First-principles data

r²SCAN+U gives CoPtSnO₆ (P4₂nm) a shortest Pt–O bond length of 1.94 Å, a shortest Co–O bond length of 1.95 Å and a shortest Sn–O bond length of 2.03 Å.